Crystal & Case & Method & Remark & Core-level Ga 2p binding-energy shift (relative to its element's mean in the defect-free film) [eV] \\
\hline
low-density amorphous InGaZnO4 (4.75 g/cm³) & Ga atom (neighbours O at 1.85, 1.88 and 1.90 Å; H at 1.53 Å; nearest metal Ga at 2.97 Å; 1.53 Å from the defect) at interstitial H (charge -1; as H on metal; nearest metals Ga at 1.5 Å, In at 3.0 Å, Ga at 3.2 Å, Ga at 3.4 Å and Ga at 3.5 Å) & r2SCAN ΔSCF & not checked against measurements; a learned potential made the glass; usually not the lowest form at this charge; without the cell's charged background, about 0.2 eV higher per unit of positive charge & -0.35 \\